First-principles data

According to PBEsol, hexagonal CaCu2Si [P63/mmc] has a mean atomic volume of 17.4 Å³/atom.

At the r2SCAN+SOC level, TaWMo2Si8 [Pmmm] shows a DOS near EF (about ±0.4 eV) of 0.201 states/eV per atom.

According to PET-OMat-S (machine-learned potential), tetragonal ordered Mg0.5Cd0.25Hg0.25Se [I-42m] has a K0 of 44 GPa.

At the PET-MAD-S 1.6+D3(BJ) (machine-learned potential) level, orthorhombic ordered K0.75Rb0.25Br [Cmmm] shows a mean atomic volume of 36.4 Å³/atom.

According to HSE06, monoclinic Ca3NF3 [P21/m] has a calculated minimum direct band gap of 3.419 eV.

According to r2SCAN, rhombohedral ordered PbS0.4Se0.4Te0.2 [R3m] (uniaxial strain ∥ [0001]: +2%) has an elastic strain energy of 1.761 meV/atom and an axial stress under uniaxial loading (tensile positive) of 0.988 GPa.

At the LDA+U level, Li2TiN2 [P-3m1] (-1.2% uniaxial strain along [1-100]) shows a mean atomic volume of 8.4 Å³/atom.

According to HSE06, cubic BaSrGa [F-43m] has an elastic modulus C44 of 6.31 GPa, an isotropic Poisson ratio (VRH) of 0.282, a polycrystalline longitudinal sound velocity of 2.887 km s⁻¹, a speed of sound (shear waves, polycrystal) of 1.591 km s⁻¹ and a θD^el of 150.5 K.

At the LDA level, CdHgZn2S4 [P3m1] shows a me* of 0.08 m0.

According to MACE-MPA-0 (machine-learned potential), rhombohedral Ga5Al2SbAs6 [R3m] (uniaxial strain ∥ [11-20]: +2%) (remark: without LO-TO splitting) has a maximum zone-center phonon frequency (no LO-TO splitting) of 330 cm^-1.

At the HSE06 level, K2AlH5 [P4/mmm] (remark: doubtful: it includes the strain energy of another functional's geometry) shows a formation energy of -0.27 eV/atom.

According to PBEsol, rhombohedral ordered W0.5Mo0.5O3 [R3m] has a calculated minimum direct band gap of 1.844 eV.